1. CuAl3P2Se2 [#115]: PET-OMAD-S (machine-learned potential) wavenumber of the lowest-lying optical phonon at the Brillouin zone centre (negative if imaginary) 67.21 cm^-1, directionally averaged lattice thermal conductivity κL at 300 K 9.558 W/(m K), κ_lat ⊥ c at 300 K 11.76 W/(m K), c-axis lattice thermal conductivity at 300 K 5.158 W/(m K), directionally averaged lattice thermal conductivity at 300 K without isotope scattering 9.731 W/(m K)
2. Ga4Al3PAs6 [#160], uniaxial strain ε = +1.5% along [0001]: DFT (PBEsol) (remark: without LO-TO splitting) top zone-centre optical mode 401 cm^-1
3. AlAs, ε_biax = -0.75% in the (001) plane: DFT (PBEsol) wavenumber of the lowest-lying optical phonon at the Brillouin zone centre (negative if imaginary) 355.9 cm^-1, directionally averaged lattice thermal conductivity κL at 300 K 73.30 W/(m K), κ_lat ⊥ c at 300 K 72.66 W/(m K), c-axis lattice thermal conductivity at 300 K 74.57 W/(m K), directionally averaged lattice thermal conductivity at 300 K without isotope scattering 73.30 W/(m K) [experimental value: unstrained AlAs (F-43m): thermal conductivity = 84 W/(m K) (bulk, approximate value), thermal conductivity = 0.91 W/(cm K); unstrained AlAs (sphalerite, F-43m): thermal conductivity = 84 W/(m K) (300 K)]
4. NaCaAt3 [#194]: r²SCAN+D3(BJ)-ATM calculated band-gap energy 2.21 eV
5. YSF [P63mc]: GLLB-SC calculated band-gap energy 5.65 eV
6. Y3O [#182]: DFT (PBEsol) average volume per atom 22.4 Å³ per atom
7. Zr3Sn [#63]: DFT (r2SCAN) wavenumber of the lowest-lying optical phonon at the Brillouin zone centre (negative if imaginary) 83.42 cm^-1
8. ordered LaIn0.75Ga0.25 [#166]: DFT (r2SCAN) density 6.727 g/cm3, average nearest-neighbor distance ⟨dNN⟩ 3.319 Å, unit-cell parameter a 5.534 Å, lattice constant c 27.08 Å, mean In-site bond distance (CN = 8) 3.412 Å